First-principles data

r2SCAN gives indium at the coincidence-lattice interface of molybdenum (110) with the aluminum-terminated (0001) face of α-phase Al2O3 (site of lowest segregation energy, one solute atom per 0.77 nm², near-coincidence match of 11:4 surface cells, in-plane rotation 7.1°, misfit accommodated by straining Al2O3 2.4% and -3.9%) (remark: an idealized interface, with no sites tried inside the Al2O3) a shortest In–Mo interatomic distance involving the solute of 2.81 Å, a shortest In–Al interatomic distance involving the solute of 2.96 Å, a shortest In–O interatomic distance involving the solute of 3.47 Å, a Bader charge on the In solute atom of -0.17 e and a Voronoi volume of the In solute of 19.6 Å^3.